Simulation summary

Q: What does hybrid DFT (HSE06) give for a neutral Ga-on-As antisite (site 4 of 5) in ordered In0.875Ga0.125P0.375As0.625 (space group P1) (32-atom host supercell)?
A: The calculated gap between the highest occupied and lowest unoccupied levels is 0.000 eV.